First-principles data

Calculations on a Pca2_1 ZrO2 (101) slab in vacuum (10 cation layers) (polar axis c, bare, faces named by its polarization as cut) with r2SCAN+rVV10 (remark: this method missed its lab check; the film left that phase as it relaxed, and what it became depends on the search) yield a deviation of the cation interplanar spacing d_7,8 from its bulk value (planes indexed from the surface with positive polarization charge) of -16.7 %, a deviation of the cation interplanar spacing d_8,9 from its bulk value (planes indexed from the surface with positive polarization charge) of 20.6 % and a deviation of the cation interplanar spacing d_9,10 from its bulk value (planes indexed from the surface with positive polarization charge) of -27.1 %.
Calculations on an M-phase (P21/c) Hf0.5Zr0.5O2 (011) film with 8 layers of metal ions and vacuum on both sides (Hf and Zr in alternate planes, at -3% biaxial strain, bare) with r2SCAN+rVV10 (remark: this method missed its lab check) yield an expansion (+) or contraction (−) of the 7–8 cation layer spacing relative to bulk (numbering starts at the face with the higher vacuum level) of -6.7 %.